DFT results

strontium metaphosphate (P21/c) | an optimally tuned hybrid with spin-orbit coupling | calculated band gap: 9.77 eV [expt.: SrP2O6 (amorphous): optical gap 6.8 eV (metaphosphate glass, thin sample, edge at 180 nm, VUV transmission edge)]
La2IrO6 (P212121) | a learned potential, harmonic, on a structure that the potential relaxed and DFT didn't | MLIP-predicted lowest ω_opt(Γ) (< 0 if imaginary): 20 1/cm | ML-potential frequency of the top Gamma-point phonon excluding the LO shift: 733 1/cm | MLIP-predicted frequency of the softest cell-doubling mode (negative for an unstable mode): 15 1/cm | frequency of the most unstable phonon mode with a machine-learned interatomic potential (negative, or 0 if all modes are stable): 0 1/cm | phonon ω_max (MLIP): 733 1/cm | ⟨ωph⟩ (ML potential): 324 1/cm